With HSE06-D3(BJ)//r2SCAN+rVV10 with a CCSD(T) cluster correction, we obtain for the reaction O-VCl3* + H2O → O-VCl2(OH)* + HCl (co-reactant's ligand exchange; following O-H* + VCl4 → O-VCl3* + HCl; the grafted V is bonded to one O and one OH of the surface) on OH-terminated α-cristobalite SiO₂(101), 4.9 single SiOH/nm² (A = 1.63 nm² per surface cell) (remark: r2SCAN+rVV10 missed its lab check on barriers) an energy barrier measured from the adsorbed state of 0.88 eV, an apparent activation energy (TS relative to the separated reactants) of -0.13 eV, a reverse reaction barrier relative to the adsorbed product state of 0.18 eV and an effective energy barrier including the desorption step (largest climb from any state to any later state) of 1.13 eV.

Calculations on the etch step (*Ge)2(*GeF)GeF + HCl(g) → (*Ge)2GeClF + *GeHF (HCl breaking the Ge-Ge dimer bond) on (2×1) Ge(100) with one fluorine atom chemisorbed on each atom of the surface dimers (simulation cell of 1.28 nm²) with RPBE//r2SCAN+rVV10 (remark: r2SCAN+rVV10 missed its lab check on barriers) yield an activation energy E_a with respect to the adsorbed reactant state of 1.08 eV, an E(TS) − E(separated reactants) of 1.18 eV, a ΔE‡_rev of 1.37 eV and an effective activation energy E_a,eff (greatest rise from any state to any later state) of 1.18 eV.